| Compound | Symmetry | System | Theory | Remark | Energy of substitution [eV] |
|---|---|---|---|---|---|
| SrTaNO2 | I4cm | S substituting for N, 1 in 8 | LDA | doubtful: it includes the strain energy of another functional's geometry | 0.68 |
| YNiIn2 | No. 63 | point defect Zn_{Ni}, 1 in 8 | LDA | doubtful: it includes the strain energy of another functional's geometry | 0.36 |